Computed values

When the (1 0 0) Au2Cu2SnBi surface (space group I4mm, #107) (film 4.2 angstroms in thickness) is calculated with HSE06, the calculated bandgap energy is 0.00 eV. When the (0 0 1) ScPtGe surface (space group Pnma, #62) (film 14.8 angstroms in thickness) is calculated with HSE06, the calculated bandgap energy is 0.00 eV.